{"formula": "amorphous TiO₂ with 4.1 OH/nm²", "case": "tricarbonyl(trimethylenemethane)ruthenium adsorbed on a full inhibitor layer of butanethiol (bound by BuSH + OH* → C4H9S* + H2O; 2.7 per nm²), less one molecule per cell,, 1.46 nm² cell", "xc": "r2SCAN+rVV10", "remark": "one patch of a glass that a learned potential made", "closest approach of the molecule's H to any surface O atom [Å]": 2.40, "height of the precursor Ru atom above the topmost heavy atom of the undisturbed layer [Å]": 1.4, "net Bader charge on the adsorbed molecule [e]": -0.01}
{"formula": "clean tungsten (110) surface", "case": "H2O adsorbed on a full inhibitor layer of acetic acid (bound by AcOH → C2H3O2* + ½ H2; 7.4 per nm²), 1.48 nm² cell", "xc": "r2SCAN+rVV10", "closest approach of the molecule's H to any surface O atom [Å]": 2.07, "net Bader charge on the adsorbed molecule [e]": -0.01}